First-principles data

Crystal & Space group & System & measured & Theory & Remark & Result \\
\hline
211 MAX phase AlCTa$_2$ & - & +2.4% biaxial strain in the (10-10) plane & - & PBEsol & - & density of electronic states g(E) within roughly 0.2 eV on either side of the Fermi level 0.348 states/eV per atom; energy relative to the unstrained structure 18.77 meV per atom; mean in-plane stress σ$_∥$ (positive = tensile) 8.479 GPa \\
FeIr$_2$Rh & I$\bar{4}$m2 & - & - & HISS & - & density of electronic states g(E) within roughly 0.2 eV on either side of the Fermi level 0.403 states/eV per atom; spin polarization near the Fermi level 7.34 %; largest on-site spin moment 3.677 μB \\
Heusler Co$_2$GaMn & - & +4.5% uniaxial strain along [111], other dimensions held & unstrained Co2GaMn (L21, Fm-3m): ordered moment = 3 μB (for Mn) & MS-PBEl & - & density of electronic states g(E) within roughly 0.2 eV on either side of the Fermi level 0.664 states/eV per atom; mean Fermi speed 2.193 10⁵ m/s; spin polarization near the Fermi level 39.25 %; largest on-site spin moment 2.911 μB; energy relative to the unstrained structure 24.53 meV per atom; uniaxial stress (tension positive) 14.63 GPa \\
Zr2S2SeTe & P3m1 & - & - & rev-vdW-DF2 & - & density of electronic states g(E) within roughly 0.2 eV on either side of the Fermi level 0.226 states/eV per atom; VRH shear modulus G 22.02 GPa; Young's modulus E in the Hill approximation 54.57 GPa; stiffness matrix element C11 105.9 GPa; stiffness matrix element C12 24.65 GPa; stiffness matrix element C13 12.20 GPa \\
Ga$_2$Se$_2$Te & Immm & - & - & HSE06 & doubtful & density of electronic states g(E) within roughly 0.2 eV on either side of the Fermi level 0.170 states/eV per atom \\
ZrPdIn5 & P4/mmm & - & - & HSE06 & - & density of electronic states g(E) within roughly 0.2 eV on either side of the Fermi level 0.310 states/eV per atom \\
CuHfNbTa & F$\bar{4}$3m & - & - & HSEsol+SOC & - & density of electronic states g(E) within roughly 0.2 eV on either side of the Fermi level 0.697 states/eV per atom; mean Fermi speed 3.866 10⁵ m/s \\
Ta2CrFe & P4/mmm & - & - & HSE06 & - & density of electronic states g(E) within roughly 0.2 eV on either side of the Fermi level 0.551 states/eV per atom; spin polarization near the Fermi level -7.12 %; largest on-site spin moment 2.421 μB \\
Hf$_2$RhRu & Fm$\bar{3}$m & on the lattice of Ti2RuRh & - & PBEsol & - & density of electronic states g(E) within roughly 0.2 eV on either side of the Fermi level 0.612 states/eV per atom; mean Fermi speed 5.106 10⁵ m/s \\
AgNiIn2Bi2 & F222 & - & - & PBEsol+SOC & - & density of electronic states g(E) within roughly 0.2 eV on either side of the Fermi level 0.479 states/eV per atom \\
AuPtTi$_2$ & P4/mmm & - & - & HISS & - & density of electronic states g(E) within roughly 0.2 eV on either side of the Fermi level 0.759 states/eV per atom; mean Fermi speed 5.139 10⁵ m/s \\
Hg$_3$SeSnTe$_3$ & R3m & - & - & vdW-DF3-opt2 & - & density of electronic states g(E) within roughly 0.2 eV on either side of the Fermi level 0.347 states/eV per atom \\